Simulation summary

With PET-OMat-S (machine-learned potential), we obtain for monoclinic Y2CrMoCSi2 [Cm, #8] an incompressibility of 136 GPa.